{"compound": "Fr2TaCl6", "space_group": "Fm-3m", "system": "(111) surface, 18.0 Å film", "method": "DFT-r2SCAN", "surface energy [J m-2]": 0.1}
{"compound": "La3RhNi2Sn3", "space_group": "P-62m", "method": "DFT-HSE06", "DOS within ~0.2 eV of EF [states/eV per atom]": 0.293}
{"compound": "orthorhombic LaZn4", "space_group": "Cmcm, orthorhombic", "system": "(100) facet, 6.2 Å film", "method": "r2SCAN+SOC", "WF [eV]": 3.8}
{"compound": "rhombohedral CrTi2ZrN4", "space_group": "R3m, rhombohedral", "system": "(11-20) facet, 6.1 Å film", "method": "HISS", "remark": "doubtful: this k-mesh is coarse for a metal", "WF [eV]": 3.0}
{"compound": "Ge", "system": "Zn on a lattice site, 1 in 54", "method": "vdW-DF-cx", "remark": "doubtful: it includes the strain energy of another functional's geometry", "substitution energy E_sub [eV]": 0.7}
{"compound": "tetragonal ZrIrPt2", "space_group": "P4/mmm, tetragonal", "system": "neutral vacant Zr site, 32-atom cell", "method": "DFT-PBEsol", "DOS within ~0.4 eV of EF [states/eV per atom]": 0.645}
{"compound": "orthorhombic Nb8RuAl3C4", "space_group": "Imm2, orthorhombic", "system": "neutral Ru self-interstitial, 32-atom cell, from the pure elements", "method": "r2SCAN+SOC", "remark": "doubtful: it includes the strain energy of another functional's geometry", "defect formation enthalpy ΔHf [eV]": 0.3}
{"compound": "orthorhombic KNi2Sb2P2", "space_group": "Immm, orthorhombic", "method": "MACE-MPA-0 (machine-learned potential)", "bulk modulus B0 [GPa]": 44}
{"compound": "rhombohedral ThOI2", "space_group": "R3m, rhombohedral", "system": "neutral vacant I site (site 2 of 2), 28-atom cell", "method": "LAK", "remark": "doubtful", "net spin magnetization integrated over the cell [μB]": 0.499, "largest atomic spin magnetic moment [μB]": 0.065}
{"compound": "SnSe2", "system": "freestanding sheet", "method": "DFT-PBEsol", "ionisation energy [eV]": 6.0}
{"compound": "rhombohedral Ca4Y3ScTe8", "space_group": "R-3m, rhombohedral", "system": "Ta substitutional on Y, 1 in 6", "method": "DFT-PBEsol", "DOS within ~0.4 eV of EF [states/eV per atom]": 0.400}
{"compound": "monoclinic Zr7TaAu2C4As2", "space_group": "Cm, monoclinic", "system": "far pair", "method": "DFT-HSE06", "remark": "doubtful: it includes the strain energy of another functional's geometry", "energy of the pair relative to the two isolated defects [eV]": -0.004}
{"compound": "trigonal Rb2PuCl6", "space_group": "P-3m1, trigonal", "system": "(10-10) facet, 6.3 Å film", "method": "DFT-PBEsol", "surface energy [J m-2]": 0.1}
{"compound": "hexagonal Y3Cu2In3", "space_group": "P-62m, hexagonal", "method": "PET-OMat-S (machine-learned potential)", "remark": "without LO-TO splitting", "highest Γ-point phonon frequency [1/cm]": 153}
{"compound": "monoclinic Cs2SrSn2S4", "space_group": "C2/m, monoclinic", "method": "rSCAN", "remark": "doubtful: it includes the strain energy of another functional's geometry", "E_form [eV per atom]": -1.3}
{"compound": "tetragonal Ag2Cu7", "space_group": "I4/mmm, tetragonal", "system": "(001) facet, 15.2 Å film", "method": "DFT-r2SCAN", "WF [eV]": 4.4}
{"compound": "cubic Ba2ZrSnO6", "space_group": "Fm-3m, cubic", "system": "As substitutional on O, 1 in 24", "method": "SevenNet-l3i5 (machine-learned potential)", "substitution energy E_sub [eV]": 7.2}
{"compound": "orthorhombic Zr3HfTi2Pd6", "space_group": "Cmmm, orthorhombic", "method": "PET-MAD-S 1.6 (machine-learned potential)", "cell volume per atom [Å³/atom]": 18}
{"compound": "tetragonal ZrAg5", "space_group": "P4/mmm, tetragonal", "system": "(110) facet, 8.3 Å film", "method": "DFT-r2SCAN", "DOS within ~0.2 eV of EF [states/eV per atom]": 0.572}
{"compound": "tetragonal Ag12Zn3Ga", "space_group": "P4/mmm, tetragonal", "system": "neutral Zn on the Ag site (site 3 of 5), 32-atom cell", "method": "r2SCAN+SOC", "DOS within ~0.4 eV of EF [states/eV per atom]": 0.286}
{"compound": "TiSnS3Se", "system": "neutral vacant S site (site 4 of 6) in a sheet, 36-atom cell", "method": "GAM", "computed energy gap between occupied and unoccupied states [eV]": 0.244}
{"compound": "tetragonal HgCr2Se4", "space_group": "I41/amd, tetragonal", "system": "Ag substitutional on Hg, 1 in 4", "method": "DFT-r2SCAN", "DOS within ~0.4 eV of EF [states/eV per atom]": 0.226, "spin polarisation in the vicinity of the Fermi level [%]": 52.49, "net spin magnetization integrated over the cell [μB]": 23.16, "largest atomic spin magnetic moment [μB]": 3.069}
{"compound": "cubic Sc4Ru7Ge6", "space_group": "Im-3m, cubic", "system": "Si substitutional on Ge, 1 in 12", "method": "DFT-r2SCAN", "lattice parameter a [Å]": 8.100, "⟨dNN⟩ (dopant site, 5-fold coordination) [Å]": 2.473, "atomic volume change ΔΩ/Ω0 [%]": -0.377}
{"compound": "hexagonal Rh2Zn4GeSi", "space_group": "P-6m2, hexagonal", "system": "(11-20) facet, 8.1 Å film", "method": "r2SCAN+SOC", "remark": "doubtful: the cells may differ in a second way, such as a distortion that only some of them made, so their differences needn't come from the stated change", "DOS within ~0.2 eV of EF [states/eV per atom]": 0.259}